Formula	System	Method	Remark	Result
aqueous [Te(OH)3(H2O)2]⁺	distorted square pyramidal, singlet	B3LYP-D4/C-PCM with no outer waters	-	harmonic wavenumber of the highest-frequency mode 3819 cm-1
the gas-phase dissociative ionization e⁻ + SnEt4 → SnEt3 + C2H5⁺ + 2 e⁻	-	ωB97M-V//ωB97X-D3(BJ)	not checked against measurements	thermochemical reaction threshold ΔE(0 K) 10.76 eV
slab model of the orthorhombic Pca21 Hf0.5Zr0.5O2 (101) surface (free-standing, 12 cation layers)	polar c axis, layer-by-layer Hf/Zr ordering, no adsorbates	r2SCAN on r2SCAN+rVV10 geometries	not checked against measurements; includes the effect of the field from its faces' net charge; it may have no barrier to the lower form; only metastable	surface excess energy per unit area relative to the parent crystal, averaged over both sides 2.059 J m-2; ΔE vs. bulk monoclinic (P21/c) 448.8 meV per cation
gaseous HfCl(OH)	name: chloro(hydroxo)hafnium	PBE0-D3(BJ)//ωB97X-D3(BJ)	not checked against measurements	anion vertical electron detachment energy (VEDE) 0.92 eV